Sc on Al's site near the interface of amorphous Al2O3 on amorphous InGa3Zn2O8, 0.1 Å into the amorphous InGa3Zn2O8 from interface 1, at a site bonded to 5 O
functional: HISS
remark: one site in one model; shallow levels aren't counted
Fermi-level-independent charge state in the band gap of amorphous InGa3Zn2O8: 0.00 e